the study of adsorption in HSE06+D4 (starting from r2SCAN+rVV10's structures) gives the (310) face of AuLa5Te4 in I4/m an adsorption energy of O by HSE06+D4 of -1.68 eV, an adsorption energy of S by HSE06+D4 of -2.44 eV and an adsorption energy of O less that of S by HSE06+D4 of 0.766 eV.

r2SCAN meta-GGA gives a dilute Cu solute in Zr2CN in R-3m a heat of solution of Cu of 2.10 eV, a heat of solution of Cu at saturation of 2.16 eV, a change of volume by one atom of Cu of 10.7 Å³ and an excess of the heat at saturation over that from the element of 0.06 eV.

r2SCAN meta-GGA predicts that BeFe2 in I4/mcm has a largest atomic moment of 2.67 μB, a magnetisation of 1.87 T, a size of the spin polarisation at Fermi level of 34 % and a lead of parallel spins over the best other order of 178 meV per magnetic atom.

r2SCAN meta-GGA predicts that AuCdRbS2 in Pcca has an energy of formation of -0.86 eV per atom.

r2SCAN meta-GGA predicts that the (131) face of HfN6Zr5 in C2/m has an adsorption energy of whole H2O in r2SCAN of -0.68 eV.

r2SCAN meta-GGA predicts that CdMgS4Zn2 in I-42m has a calculated band gap of 2.61 eV.

PBE0 predicts that Mg8O32P8PrSr3 in P3 has a density of 3.12 g/cm³ and an energy above competing phases of 56 meV/atom.

r2SCAN meta-GGA gives AgAsCaO4 in Pnma a net moment of 0.00 μB per atom.

r2SCAN meta-GGA gives B6CaO18SnSr6 in R-3 a net moment of 0.00 μB per atom.

r2SCAN meta-GGA predicts that the (101) face of LaRhS3 in Pnma has a surface energy of 0.97 J/m².

the study of doping limits (r2SCAN+rVV10, against HSE06's band edges) predicts that silicon(II) sulfide in Cmcm has a p-type doping limit above the valence-band top of -1.50 eV.

r2SCAN meta-GGA gives Ca3GaO in Pm-3m a shear modulus of 43 GPa and a Young's modulus of 103 GPa.